monoclinic HfO2, complex formed by O-site C and Hf-site Ba, charge +1, spin 1/2, on the O site with 3 Hf at a mean 2.08 Å, about C1 symmetry, nucleus: Hf with 7 O at 2.03 to 2.24 Å and 1 C at 2.46 Å, 2.46 Å from the atom with the most spin | PBEsol on HSE06 geometries (remark: this charge is never the stable one; the isotropic part lacks core polarization) | isotropic component of the ¹⁷⁷Hf hyperfine tensor -7.32 MHz | ¹⁷⁷Hf anisotropic hyperfine parameter b (A∥ = a + 2b) 2.43 MHz
HfZrO4 (Pc, monoclinic), complex formed by H at an interstitial site and Hf-site Sr, polar orthorhombic phase, Hf and Zr in alternate (001) planes, charge 0, spin 1/2, about C1 symmetry, nucleus: Hf with 7 O at 2.03 to 2.25 Å, 2.09 Å from the atom with the most spin | HSE06 hybrid DFT (remark: this charge is never the stable one; the isotropic part lacks core polarization) | isotropic component of the ¹⁷⁷Hf hyperfine tensor -25.7 MHz | ¹⁷⁷Hf anisotropic hyperfine parameter b (A∥ = a + 2b) -0.85 MHz